Q: What does r2SCAN+rVV10 give for BaCuO2 (P3121)?
A: The formation energy is -1.80 eV per atom.